Simulation summary

InNbO4 in P2/c | derived from HSE06, and from the study of self-trapping (r²SCAN, with the carrier's self-interaction removed), with any spin-orbit correction | calculated energy gap, corrected for any spin-orbit coupling, minus the depth of the self-trapped hole (STH) state measured from the VBM: 3.13 eV
Na₂AgAl₃(P₂S₆)₃ in C2 | derived from HSE06, and from the study of self-trapping (r²SCAN+rVV10, with the carrier's self-interaction removed), with any spin-orbit correction | calculated energy gap, corrected for any spin-orbit coupling, minus the depth of the self-trapped hole (STH) state measured from the VBM: 2.57 eV
kotoite (trimagnesium diborate) | derived from HSE06, and from the study of self-trapping (r²SCAN, with the carrier's self-interaction removed), with any spin-orbit correction | calculated energy gap, corrected for any spin-orbit coupling, minus the depth of the self-trapped hole (STH) state measured from the VBM: 4.91 eV
dithallium carbonate in C2/m | derived from HSE06, and from the study of self-trapping (r²SCAN+rVV10, with the carrier's self-interaction removed), with any spin-orbit correction | calculated energy gap, corrected for any spin-orbit coupling, minus the depth of the self-trapped hole (STH) state measured from the VBM: 1.97 eV
Y3BiS6 in P21/m | derived from HSE06, and from the study of self-trapping (r²SCAN, with the carrier's self-interaction removed), with any spin-orbit correction | calculated energy gap, corrected for any spin-orbit coupling, minus the depth of the self-trapped hole (STH) state measured from the VBM: 1.13 eV
Cd₂BeO₃ in Cmc2₁ | derived from HSE06, and from the study of self-trapping (r²SCAN, with the carrier's self-interaction removed), with any spin-orbit correction | calculated energy gap, corrected for any spin-orbit coupling, minus the depth of the self-trapped hole (STH) state measured from the VBM: 1.59 eV
α-SrSiO3 in C2/c | derived from HSE06, and from the study of self-trapping (r²SCAN, with the carrier's self-interaction removed), with any spin-orbit correction | calculated energy gap, corrected for any spin-orbit coupling, minus the depth of the self-trapped hole (STH) state measured from the VBM: 4.02 eV
HoTiTaO₆ in P2₁/c | derived from HSE06, and from the study of self-trapping (r²SCAN, with the carrier's self-interaction removed), with any spin-orbit correction (remark: 4f levels left out) | calculated energy gap, corrected for any spin-orbit coupling, minus the depth of the self-trapped hole (STH) state measured from the VBM: 3.15 eV
β-divanadium pentoxide | derived from HSE06, and from the study of self-trapping (r²SCAN+rVV10, with the carrier's self-interaction removed), with any spin-orbit correction | calculated energy gap, corrected for any spin-orbit coupling, minus the depth of the self-trapped hole (STH) state measured from the VBM: 1.93 eV
YAG (yttrium aluminium garnet) | derived from HSE06, and from the study of self-trapping (r²SCAN, with the carrier's self-interaction removed), with any spin-orbit correction | calculated energy gap, corrected for any spin-orbit coupling, minus the depth of the self-trapped hole (STH) state measured from the VBM: 4.21 eV
Rb₂GeTeO₆ in R3 | derived from HSE06, and from the study of self-trapping (r²SCAN, with the carrier's self-interaction removed), with any spin-orbit correction | calculated energy gap, corrected for any spin-orbit coupling, minus the depth of the self-trapped hole (STH) state measured from the VBM: 1.68 eV
Na2GeO3 in Cmc21 | derived from HSE06, and from the study of self-trapping (r²SCAN, with the carrier's self-interaction removed), with any spin-orbit correction | calculated energy gap, corrected for any spin-orbit coupling, minus the depth of the self-trapped hole (STH) state measured from the VBM: 2.94 eV
LiCuAl2O4 in I-4 | derived from HSE06, and from the study of self-trapping (r²SCAN, with the carrier's self-interaction removed), with any spin-orbit correction | calculated energy gap, corrected for any spin-orbit coupling, minus the depth of the self-trapped hole (STH) state measured from the VBM: 1.31 eV
ordered In₁.₅Al₀.₅O₃ in R-3 | derived from HSE06, and from the study of self-trapping (r²SCAN, with the carrier's self-interaction removed), with any spin-orbit correction | calculated energy gap, corrected for any spin-orbit coupling, minus the depth of the self-trapped hole (STH) state measured from the VBM: 2.31 eV
calcite calcium carbonate in R-3c | derived from HSE06, and from the study of self-trapping (r²SCAN+rVV10, with the carrier's self-interaction removed), with any spin-orbit correction | calculated energy gap, corrected for any spin-orbit coupling, minus the depth of the self-trapped hole (STH) state measured from the VBM: 5.08 eV
ordered Ge₀.₅Si₀.₅S₂ in I-4 | derived from HSE06, and from the study of self-trapping (r²SCAN+rVV10, with the carrier's self-interaction removed), with any spin-orbit correction | calculated energy gap, corrected for any spin-orbit coupling, minus the depth of the self-trapped hole (STH) state measured from the VBM: 2.99 eV
dicalcium germanate in Pnma | derived from HSE06, and from the study of self-trapping (r²SCAN, with the carrier's self-interaction removed), with any spin-orbit correction | calculated energy gap, corrected for any spin-orbit coupling, minus the depth of the self-trapped hole (STH) state measured from the VBM: 3.39 eV
RbCO2N6 in P-1 | derived from HSE06, and from the study of self-trapping (r²SCAN, with the carrier's self-interaction removed), with any spin-orbit correction | calculated energy gap, corrected for any spin-orbit coupling, minus the depth of the self-trapped hole (STH) state measured from the VBM: 2.96 eV
Ag₃CuCl₄ in Pmn2₁ | derived from HSE06, and from the study of self-trapping (r²SCAN, with the carrier's self-interaction removed), with any spin-orbit correction | calculated energy gap, corrected for any spin-orbit coupling, minus the depth of the self-trapped hole (STH) state measured from the VBM: 1.44 eV
Li2CdGeO4 in Pmn21 | derived from HSE06, and from the study of self-trapping (r²SCAN, with the carrier's self-interaction removed), with any spin-orbit correction | calculated energy gap, corrected for any spin-orbit coupling, minus the depth of the self-trapped hole (STH) state measured from the VBM: 2.07 eV
WTe₃O₁₂ in P-1 | derived from HSE06, and from the study of self-trapping (r²SCAN+rVV10, with the carrier's self-interaction removed), with any spin-orbit correction | calculated energy gap, corrected for any spin-orbit coupling, minus the depth of the self-trapped hole (STH) state measured from the VBM: 1.84 eV
KPb2(CO3)2F in P63/mmc | derived from HSE06, and from the study of self-trapping (r²SCAN+rVV10, with the carrier's self-interaction removed), with any spin-orbit correction | calculated energy gap, corrected for any spin-orbit coupling, minus the depth of the self-trapped hole (STH) state measured from the VBM: 2.01 eV
Ca₃Bi₂Ge₃O₁₂ in P2₁/m | derived from HSE06, and from the study of self-trapping (r²SCAN, with the carrier's self-interaction removed), with any spin-orbit correction | calculated energy gap, corrected for any spin-orbit coupling, minus the depth of the self-trapped hole (STH) state measured from the VBM: 2.00 eV
Freon 116 in C2/m | derived from HSE06, and from the study of self-trapping (r²SCAN+rVV10, with the carrier's self-interaction removed), with any spin-orbit correction | calculated energy gap, corrected for any spin-orbit coupling, minus the depth of the self-trapped hole (STH) state measured from the VBM: 7.15 eV
NaErP2S6 in P-1 | derived from HSE06, and from the study of self-trapping (r²SCAN, with the carrier's self-interaction removed), with any spin-orbit correction (remark: 4f levels left out) | calculated energy gap, corrected for any spin-orbit coupling, minus the depth of the self-trapped hole (STH) state measured from the VBM: 3.07 eV
Sc2In4O9 in P-3c1 | derived from HSE06, and from the study of self-trapping (r²SCAN+rVV10, with the carrier's self-interaction removed), with any spin-orbit correction | calculated energy gap, corrected for any spin-orbit coupling, minus the depth of the self-trapped hole (STH) state measured from the VBM: 2.93 eV
AgC₃ON₃ in Pbca | derived from HSE06, and from the study of self-trapping (r²SCAN, with the carrier's self-interaction removed), with any spin-orbit correction | calculated energy gap, corrected for any spin-orbit coupling, minus the depth of the self-trapped hole (STH) state measured from the VBM: 2.57 eV
Mg₂TaN₃ in Cmc2₁ | derived from HSE06, and from the study of self-trapping (r²SCAN+rVV10, with the carrier's self-interaction removed), with any spin-orbit correction | calculated energy gap, corrected for any spin-orbit coupling, minus the depth of the self-trapped hole (STH) state measured from the VBM: 3.55 eV
Ag(C₄H₆N₂S)(NO₃) in P2₁/c | derived from HSE06, and from the study of self-trapping (r²SCAN+rVV10, with the carrier's self-interaction removed), with any spin-orbit correction | calculated energy gap, corrected for any spin-orbit coupling, minus the depth of the self-trapped hole (STH) state measured from the VBM: 2.28 eV
Ba₂RuO₅ in I4mm | derived from HSE06, and from the study of self-trapping (r²SCAN, with the carrier's self-interaction removed), with any spin-orbit correction | calculated energy gap, corrected for any spin-orbit coupling, minus the depth of the self-trapped hole (STH) state measured from the VBM: 1.32 eV
ordered Mg₀.₈Zn₀.₂O in C2/m | derived from HSE06, and from the study of self-trapping (r²SCAN, with the carrier's self-interaction removed), with any spin-orbit correction | calculated energy gap, corrected for any spin-orbit coupling, minus the depth of the self-trapped hole (STH) state measured from the VBM: 3.78 eV
Ba2SiS4 in Pnma | derived from HSE06, and from the study of self-trapping (r²SCAN+rVV10, with the carrier's self-interaction removed), with any spin-orbit correction | calculated energy gap, corrected for any spin-orbit coupling, minus the depth of the self-trapped hole (STH) state measured from the VBM: 2.87 eV